Computed values

BaCaAs2 (space group P-6m2), (10-10) surface, ending in Ca over 2 As, from the bulk band edges by HSE06 → electron affinity 2.1 eV